First-principles data

Task: estimate the DD-r2SCANH with spin-orbit coupling result for vaterite-type YBO3 [C2/c].
Answer: energy by which the lowest direct gap exceeds the band gap with the DD-r2SCANH functional 0.02 eV